HSE06 gives a two-dimensional structure of GaSe a theoretical widest gap near the Fermi level of 2.681 eV and a theoretical gap between filled and empty levels of 2.681 eV.

PBE gives a two-dimensional structure of 2H-SSeW (2 layers thick) (remark: doubtful) an ionization potential of 4.2 eV.